Simulation summary

| crystal | space group | functional | E_mix (ref. Ti4C3As and Ti4C3Sb, both R-3m) [meV/atom] |
|---|---|---|---|
| Ti8C6SbAs | P2/m, No. 10 | GFN1-xTB (tight binding) | 23.46 |